formula & symmetry & system & method & remark & result \\
\hline
kesterite Cu2ZnGeS4 & I-4 & Ni substituting for Cu (site 2 of 2), 25% Ni & DFT (PBEsol) & - & net spin moment of the cell 0.953 μB; largest spin moment on one atom 0.573 μB \\
Ca4Ir & Pm-3m & Fe substituting for Ir, 1 in 8 & vdW-DF2 & doubtful & net spin moment of the cell 2.67 μB \\
CdSiN2 & Pna21 & substitutional C on the N site (C_{N}) (site 2 of 2), substituted fraction x = 1/16 & TASK & - & net spin moment of the cell 0.998 μB; largest spin moment on one atom 0.324 μB \\
YHBrI & P-6m2 & neutral I vacancy, 32-atom cell & DFT-LDA & - & net spin moment of the cell 1 μB; largest spin moment on one atom 0.096 μB \\
Hf2TiV2S10 & P-3m1 & substitutional Fe on the vanadium site (Fe_{V}), substituted fraction x = 1/6 & rVV10 & - & net spin moment of the cell 7.191 μB; largest spin moment on one atom 2.163 μB \\
Mg2Rh5NiB2 & P4/mbm & neutral Mg vacancy, 40-atom cell & r2SCAN meta-GGA & doubtful & net spin moment of the cell 5.445 μB; largest spin moment on one atom 0.978 μB \\
Ru3Sn7 & Im-3m & Fe substituting for Sn (7-fold site), 1 in 28 & r²SCAN+rVV10 & doubtful: the moment doesn't fit the electron count, so bands are partly filled on this k-mesh & net spin moment of the cell 3.75 μB; largest spin moment on one atom 3.355 μB \\
K2NaTiOF5 & I4mm & neutral K vacancy (V_{K}), calculated in a cell of 30 atoms & r2SCAN meta-GGA & - & net spin moment of the cell 1 μB; largest spin moment on one atom 0.831 μB \\